According to DFT-r2SCAN, rhombohedral perovskite lanthanum aluminate (+2.25% uniaxial strain along [11-20]) has an electron effective mass of 0.66 m_e.
At the PBE+D3(BJ) level, In2AlAs3 in I-4m2 (remark: doubtful: the gap is so narrow that the bands may be inverted) shows an electron effective mass of 0.02 m_e.
At the DFT-PBE level, zinc-blende BP in F-43m shows an electron effective mass of 0.31 m_e. In the lab, it shows an electron mass of 0.67 m_e (zincblende, 300 K).
At the rev-vdW-DF2 level, GaSBr in Pmmn (remark: doubtful) shows an electron effective mass of 0.64 m_e.
At the DFT-PBEsol level, MnCdSe2 in Cm (+1.6% biaxial strain in the (010) plane, other dimensions held) shows an electron effective mass of 0.15 m_e.
At the DFT-r2SCAN level, Ba2OI2 in Cmmm shows an electron effective mass of 0.61 m_e.
At the DFT (LDA) level, Cd7S5Se2 in I-4m2 (+3.38% shear strain between [001] and [110]) shows an electron effective mass of 0.07 m_e.
According to DFT-PBEsol, ZnCd3MgTe5 in Cm (+1% biaxial strain in the (001) plane) has an electron effective mass of 0.08 m_e.
At the DFT-r2SCAN level, In3ScY2N6 in C2 (+1.6% uniaxial strain along [001]) shows an electron effective mass of 0.19 m_e.
According to RPBE, Ruddlesden-Popper ZrSr2O4 (+0.8% biaxial strain in the (001) plane) (remark: doubtful) has an electron effective mass of 0.57 m_e.
At the LAK level, PZT 50/50 (Pb2ZrTiO6) in Imm2 shows an electron effective mass of 1.00 m_e.
According to PBE+D3(BJ), W4S7Se in Pm (remark: doubtful) has an electron effective mass of 0.61 m_e.
At the PBE+D3(BJ) level, Bi2Sb2Se3Te3 in R3m (remark: doubtful: the gap is so narrow that the bands may be inverted) shows an electron effective mass of 0.12 m_e.
According to AM05, rutile titanium dioxide in P42/mnm (remark: doubtful) has an electron effective mass of 0.82 m_e. As measured, TiO2 (anatase, I41/amd) has an electron mass of 1 m_e (single crystal).
According to GLLB-SC, Sn3ZrS8 in R-3m has an electron effective mass of 0.44 m_e.
At the DFT-PBEsol level, Zr4HfO10 in Immm (at 12 GPa) shows an electron effective mass of 0.74 m_e.
According to DFT-r2SCAN, SrPbZr2O6 in P4/mmm (remark: doubtful) has an electron effective mass of 0.81 m_e.
According to DFT-r2SCAN, Mg2GeSnO6 in Cc (+1.5% biaxial strain in the (100) plane, other dimensions held) has an electron effective mass of 0.39 m_e.
At the DFT-PBEsol level, ZnCdGe2O6 in R3 (on the lattice of CdZnSn2O6) shows an electron effective mass of 0.15 m_e.
According to WC, ZnPbSSe in P3m1 (at 6 GPa) has an electron effective mass of 0.60 m_e.
According to RPBE, VLuS4 in I41/amd (-2% uniaxial strain along [110]) has an electron effective mass of 0.54 m_e.
At the DFT-r2SCAN level, 4H-silicon carbide (+2% uniaxial strain along [0001]) shows an electron effective mass of 0.34 m_e. In experiments on unstrained SiC (4H, P63mc), the electron mass is 0.4 m_e (per valley with 3 valleys, used for Richardson constant on (0001)).
At the TPSS level, Al2InP2As in P3m1 shows an electron effective mass of 0.34 m_e.
According to GFN1-xTB (tight binding), AlB5N6 in R32 (+1% biaxial strain in the (0001) plane) has an electron effective mass of 1.25 m_e.
According to DFT-PBEsol, Ga2BP3 in Imm2 (+3% biaxial strain in the (001) plane, other dimensions held) has an electron effective mass of 0.33 m_e.
At the WC level, RbCs5Br6 in P2/m (on the lattice of Cs5RbI6) shows an electron effective mass of 0.32 m_e.
According to PBE+D3(BJ), GaIn3Se2S2 in R3m (-1.5% biaxial strain in the (0001) plane, other dimensions held) has an electron effective mass of 0.12 m_e.
At the DFT-PBEsol level, ZrHfPb2O6 in Fm-3m shows an electron effective mass of 0.26 m_e.
At the DFT-PBE level, GeSi3O8 in C2/m (+2% uniaxial strain along [001]) shows an electron effective mass of 0.42 m_e.
According to PBE+D4, trigonal cesium bismuth bromide (+4.5% uniaxial strain along [1-100]) has an electron effective mass of 0.40 m_e.
At the rev-vdW-DF2 level, SnSi2 in Imm2 (remark: doubtful: the k-points may have missed a band edge, or a crossing of bands) shows an electron effective mass of 0.22 m_e.
According to DFT-PBE, Zr2SrBaO6 in Fm-3m has an electron effective mass of 0.50 m_e.